Computed values

Formula	Symmetry	Theory	Birefringence magnitude	Refr. index	lab value
MgSiAsP	I212121	r2SCANh, of the electrons alone, at long wavelengths	0.062	2.794	-
LiNbO3-type lithium metatantalate	-	PBE0, of the electrons alone, at long wavelengths	0.000	2.072	size of the birefringence = 0.002 (stoichiometric composition), refractive index = 2.176 (trigonal, at 633 nm)
CaTiO3	R-3c	B3LYP, of the electrons alone, at long wavelengths	0.017	2.272	CaTiO3 (Pnma): refractive index = 2.4 (single crystal, at 589 nm); CaTiO3 (perovskite, orthorhombic, Pnma): size of the birefringence = 0.002 (single crystal, at 589 nm)
RbNbS5	P21/c	r2SCANh, of the electrons alone, at long wavelengths	0.619	2.267	-
Cd3PI3	Pm	r2SCANh, of the electrons alone, at long wavelengths	0.061	2.207	-
CaAl2O4 (calcium monoaluminate)	P21/m	r2SCAN, of the electrons alone, at long wavelengths	0.021	1.756	CaAl2O4 (P21/c): size of the birefringence = 0.02 (single crystal, at 589 nm), refractive index = 1.643 (at 589 nm)
GeSi3O8	P3221	r2SCAN, of the electrons alone, at long wavelengths	0.012	1.582	-
Ca3MgSe4	P4/mmm	HSEsol, of the electrons alone, at long wavelengths	0.007	2.315	-
Ca2TiO4	P4122	r2SCANh, of the electrons alone, at long wavelengths	0.004	1.929	-
Sc2Ti2O7	C2/m	r2SCANh, of the electrons alone, at long wavelengths	0.089	2.014	-
LaGaTe2	R-3m	HSEsol, of the electrons alone, at long wavelengths	0.007	3.184	-
Mg30CdZnO32	P4/mmm	r2SCANh, of the electrons alone, at long wavelengths	0.000	1.739	-
CuPt-ordered GaAlAs2	-	HSEsol, of the electrons alone, at long wavelengths	0.013	3.074	-
NaCaP	F-43m	r2SCAN0, of the electrons alone, at long wavelengths	0.000	2.228	-
Bi3AsTe6	R3m	r2SCAN, of the electrons alone, at long wavelengths	1.261	5.286	-
In2SiSe	I-42d	r2SCANh, of the electrons alone, at long wavelengths	0.088	3.206	-